DFT results

Q: What does PBEsol+DMFT give for Ti2SnN (No. 194)?
A: The largest screened d-shell local moment in the paramagnetic phase is 0.175 μB, the maximum instantaneous local moment of a d shell is 1.574 μB and the quasiparticle mass enhancement 1/Z is 1.220.

Task: estimate the PET-MAD-S 1.6 (machine-learned potential) result for In4N2PAs (No. 38).
Answer: energy relative to the Pmm2 ordering -6.711 meV atom⁻¹

Q: What does AM05 give for Ta3MoN2 (No. 156)?
A: The mean density of states in a window of roughly ±0.2 eV centred on EF is 0.496 states/eV per atom.

Q: What does PET-OMat-S (machine-learned potential) give for MoCo4Al5 (No. 123) (+2.4% biaxial strain in the (001) plane)?
A: The strain energy is 9.293 meV atom⁻¹ and the mean in-plane stress σ∥ (positive = tensile) is 5.171 GPa.

Q: What does LAK give for CrAl (Pm-3m) (remark: not the ground state)?
A: The magnetization M is 1.5 μ_B/atom.

Task: estimate the r2SCAN result for MgCdPbHgSe4 (No. 82) (at 6 GPa).
Answer: atomic volume 28 A^3/atom

Q: What does HSE06 give for Mg2Mn2S3Se (Cm)?
A: The a is 6.958 Å, the unit-cell parameter b is 4.050 Å, the lattice parameter c is 13.44 Å, the D_calc is 2.972 g/cm^3, the mean nearest-neighbour (NN) spacing is 2.454 Å and the conventional unit-cell parameter β is 100.0 °.

Task: estimate the r2SCAN result for Mn6RuPd (No. 200) (remark: not the ground state; doubtful).
Answer: D_calc 7.530 g/cm^3, mean nearest-neighbour (NN) spacing 2.519 Å, a 4.911 Å and average of the 14 shortest interatomic distances from the Mn site 2.854 Å

Task: estimate the LDA result for Co3Pt (P-6m2).
Answer: formation enthalpy 0.1 eV per atom

Q: What does HSE06 give for Cd2SiGeP3Sb (No. 1)?
A: The formation enthalpy is -0.1 eV per atom.

Task: estimate the PBEsol result for Fe4Ni8In3Ga (Pm-3m).
Answer: computed E_gap 0.0 eV

Task: estimate the HSE06+D3(BJ) result for C18H8N4O2 (C2/m) (at 2 GPa) (remark: doubtful).
Answer: harmonic mean of the directional hole effective masses 1.681 mₑ

Task: estimate the PBEsol+D3(BJ)-ATM result for MoRh4 (I4/mmm) (remark: doubtful).
Answer: mean density of states in a window of roughly ±0.2 eV centred on EF 1.082 states/eV per atom

Task: estimate the EAM (force field) result for Ta3W13 (Amm2) (+2% uniaxial strain along [010]).
Answer: atomic volume 16 A^3/atom

Q: What does SevenNet-l3i5+D3(BJ) (machine-learned potential) give for C2H2Cl4 (No. 14) (at 0.5 GPa) (remark: without LO-TO splitting)?
A: The maximum zone-center phonon frequency (no LO-TO splitting) is 3124 cm-1.

Q: What does CHGNet 0.3.0 (machine-learned potential) give for Ba3SrNi2As2O12 (P-4m2)?
A: The atomic volume is 13 A^3/atom.

Task: estimate the PBEsol result for KNaSr2Cl6 (No. 146).
Answer: static dielectric constant 6

Q: What does TASK give for B5AlN4P2 (No. 146) (+0.5% biaxial strain in the (0001) plane)?
A: The harmonic mean of the directional hole effective masses is 0.659 mₑ.

Q: What does HSE06 give for Sr4In2Cu6Sn3Ge5 (No. 42)?
A: The computed E_gap is 0.0 eV.

Q: What does HSE06+D3 give for C2Cl16Si6 (No. 2)?
A: The computed direct gap Eg,dir is 6.031 eV.

Task: estimate the r2SCAN result for Y5CoHg4 (No. 123) (at 2 GPa).
Answer: change in cell volume -2.553 %

Task: estimate the PBEsol result for Na2CdSiSeS3 (No. 36).
Answer: harmonic mean of the directional hole effective masses 1.100 mₑ and energy relative to the Cm ordering -1.017 meV atom⁻¹

Q: What does PBEsol give for Bi2TeO6 (Aea2)?
A: The onset of the high-absorption region (α ≥ 10/μm) is 2.499 eV, the reflectance R at λ = 589 nm is 23.09 %, the refractive index at a wavelength of 589 nm is 2.847, the k (589 nm) is 0.087, the refractive index at a wavelength of 193 nm is 2.610 and the k (193 nm) is 1.382.

Task: estimate the TPSS result for TiMo5Ge2 (No. 115) (at 12 GPa).
Answer: mean density of states in a window of roughly ±0.2 eV centred on EF 0.442 states/eV per atom